Task: estimate the MS-B86bl result for Sr<sub>3</sub>Al<sub>3</sub>SiGeNbO<sub>14</sub> (P3) (remark: doubtful: the cell isn't fully relaxed).
Answer: m<sub>e</sub>* 2.29 m_0

Task: estimate the r²SCAN result for MgZnAl4O8 (Amm2).
Answer: m<sub>e</sub>* 0.42 m_0

Q: What does r²SCAN give for HfTa<sub>2</sub>N (P4/nmm)?
A: The unit-cell edge length a is 3.288 angstrom and the c lattice constant is 11.19 angstrom.

Task: estimate the AM05 result for the (010) surface of Cs4RhO4 (C2/m) (13.2 Å film) (remark: doubtful: it includes the strain energy of another functional's geometry).
Answer: surface energy σ 0.44 J/m²

Q: What does rVV10 give for Al<sub>5</sub>GaSe<sub>6</sub> (Cm) (remark: doubtful: it relaxed to a cell whose proportions differ from the given one's by over 8%)?
A: The m<sub>e</sub>* is 0.42 m_0.

Task: estimate the HSE12s result for the silver tellurite (001) surface (P2<sub>1</sub>/c) (7.2 Å film).
Answer: EA 2.81 eV

Task: estimate the HSE06 result for Ru<sub>6</sub>TaMo<sub>5</sub>Ni<sub>4</sub> (Fmm2) (remark: doubtful: it includes the strain energy of another functional's geometry).
Answer: formation energy 0.10 eV per atom

Q: What does r²SCAN give for the (100) surface of MnCoNi2 (I4/mmm) (3.5 Å film)?
A: The net spin moment is 1.89 μB/atom.

Q: What does PET-OMAD-S (machine-learned potential) give for Te on the Se site (TeSe) (site 2 of 2) in Cu<sub>2</sub>CdSnSSe<sub>3</sub> (Cm) (1 in 12)?
A: The substitution energy E<sub>sub</sub> is 0.48 eV.

Task: estimate the HSE06 result for the Pb<sub>2</sub>HgS<sub>2</sub>I<sub>2</sub> (010) surface (C2/m) (6.6 Å film).
Answer: calculated bandgap energy 2.65 eV

Task: estimate the PBEsol result for the ZrNb<sub>4</sub>Mn<sub>5</sub> (101) surface (P4/mmm) (6.0 Å film).
Answer: surface energy σ 3.00 J/m²

Task: estimate the r2SCAN+rVV10 result for a neutral missing Al atom (VAl) (site 1 of 2) in Ti<sub>5</sub>CuAl<sub>4</sub> (P4/mmm) (40-atom cell, from the pure elements).
Answer: E<sub>f</sub> 3.19 eV